compound; space group; system; functional; remark; result
TaW3S5Se3; Cm; -1% isotropic strain within the (100) plane; r2SCAN+D3(BJ); -; V/N 18.9 Å³ per atom
NaHS; Aem2; on the lattice of AgHS; r2SCAN+D3(BJ); -; "mean distance to the closest neighbouring atom 1.776 Å; mean Na-site bond distance (CN = 2) 2.638 Å"
Ta4FeP; P4/mcc; -2.4% isotropic strain within the (001) plane; r²SCAN; -; perpendicular strain ε_⊥ along the (001) normal 2.137 %
CdSn2Zn3O6; P4mm; -; TASK; -; calculated lowest direct band-gap energy E_dir 1.522 eV
Ba2Al2O5; P4/mmm; -; SevenNet-0 (machine-learned potential); -; "c44 74.35 GPa; ν_VRH 0.278"
CaHgSn; P63/mmc; -; HSE06; doubtful: it relaxed to a cell whose proportions differ from the given one's by over 8%; density of states within about 0.2 eV of the Fermi energy 0.165 states/eV per atom
BaNiGe3; I4mm; -; GGA-PBEsol; -; density of states within about 0.2 eV of the Fermi energy 0.356 states/eV per atom
Ni3AgCu2Au2; R3m; -; HSE06; doubtful: it includes the strain energy of another functional's geometry; formation energy 0.18 eV/atom
MnIr2Al3; P4/mmm; -; WC; -; "density of states within about 0.2 eV of the Fermi energy 0.449 states/eV per atom; spin polarization around the Fermi energy -73.19 %; largest local spin magnetic moment μ_spin 1.589 Bohr magnetons"
SnPt2S4Se2; P3m1; -; LDA; -; calculated E_g 0.49 eV
Ti3MoCo2Si3; Amm2; -1% isotropic strain within the (001) plane; MACE-MPA-0 (machine-learned potential); -; "E_strain 2.718 meV per atom; mean in-plane stress σ_∥ (positive = tensile) -3.246 GPa"
VWB4; Pmmm; -; PET-MAD-S 1.6 (machine-learned potential); -; "Hill shear modulus 175.4 GPa; E_VRH 427.3 GPa; ν_VRH 0.218; longitudinal wave velocity of the polycrystalline aggregate 7.208 km s⁻¹; transverse acoustic velocity v_T in polycrystalline form 4.329 km s⁻¹; θ_D from the mean sound velocity 706.4 K"
Y3GaO6; Cmc21; P = 10 GPa; LDA; doubtful; hole conductivity effective mass (directional harmonic mean) 1.799 m0
KAlSeS; P-1; ordering with P-1 symmetry, 71% of pairs unlike; HSE06; -; "density ρ 2.493 g/cc; mean distance to the closest neighbouring atom 2.536 Å"
C16H4Cl4N4; P-1; at 1.5 GPa; rVV10; doubtful; hole conductivity effective mass (directional harmonic mean) 1.408 m0
Nb3VAs4Te4; C2; at 2 GPa; r²SCAN; -; "maximum distance from V to its first-shell neighbors 3.098 Å; (V − V_0)/V_0 -2.353 %"
Hg2Zn4SeTe5; P3m1; -; BEEF-vdW; -; V/N 31.7 Å³ per atom
La4GeSi3; Pmm2; +1.5% biaxial strain in the (001) plane; GGA-PBEsol; -; "density of states within about 0.2 eV of the Fermi energy 0.935 states/eV per atom; E_strain 5.067 meV per atom; mean in-plane stress σ_∥ (positive = tensile) 2.057 GPa"
Gd3Co2Zn; P4/mmm; -; r²SCAN; -; lowest zone-centre optic mode frequency (negative when imaginary) 55.48 1/cm
Sr6In2O; Fm-3m; -0.5% axial strain in the [111] direction; HSE06; -; V/N 34.1 Å³ per atom
Ni3Au2Zn3; P-4m2; -1.5% axial strain in the [001] direction; GGA-PBEsol; -; "density of states within about 0.2 eV of the Fermi energy 0.385 states/eV per atom; E_strain 0.794 meV per atom; uniaxial stress σ (positive in tension) -1.427 GPa"
LaInS2; R-3m; at 1 GPa; GGA-PBEsol; -; hole conductivity effective mass (directional harmonic mean) 0.337 m0
ZrNbGaC; P3m1; -; MACE-MPA-0 (machine-learned potential); -; V/N 15.8 Å³ per atom
C10H20MgO12; P-1; P = 1.5 GPa; optB88-vdW; -; hole conductivity effective mass (directional harmonic mean) 3.959 m0